r2SCAN run on InGaO2 (Pbca) finished: ΔEf = -1.5 eV per atom
G0W0@r2SCAN run on NiAs-type AuSn finished: τe at 2 eV (G₀W₀) = 11.6 fs, electron IMFP at 2 eV (G0W0) = 15.9 nm, electron IMFP at 5 eV (G0W0) = 2.3 nm, G0W0 hole lifetime at 2 eV = 10.4 fs, G0W0 hole inelastic mean free path at 2 eV = 10.2 nm
r2SCAN run on Hf2TaB6(11-26) surface (P6/mmm) finished: specific surface energy = 2.6 J/m²
r2SCAN run on LaRhSi (P213) finished: lowest principal value of ρe-ph at 300 K from r2SCAN with any correction for spin-orbit interaction = 73.33 μΩ-cm